DFT results

At the DFT-LDA level, Mn2Ga2Si (P-3m1) (-3% biaxial strain in the (0001) plane, other dimensions held) shows a total magnetic moment per atom of 0.48 μB/atom. According to DD-r2SCANH, Rb₂NaCoH₆ (P3̄m1) (+1.2% shear strain between [0001] and [1-100]) has a theoretical minimum vertical band gap of 6.430 eV and a 50th-percentile optical transition energy of 12.08 eV. At the r2SCAN meta-GGA level, HfTa₂NbC₃ (R3m) shows a volume of 12.8 Å³ per atom. According to PET-MAD-S 1.6 (machine-learned potential), SrTa₂As₂O₁₁ (Cm) has a lowest zone-centre optic mode frequency (negative when imaginary) of -78.16 cm⁻¹.